First-principles data

[r2SCAN linear response, mean field] BaFe2O4 in Ama2, transition: Néel: mean-field Néel temperature by linear response = 1583 K